{"formula": "CoSbS3", "sg": "No. 62", "xc": "r²SCAN", "modulus of the antimony nuclear quadrupole coupling e²Qq/h [MHz]": 304, "highest ν_NQR(Sb) [MHz]": 90.6}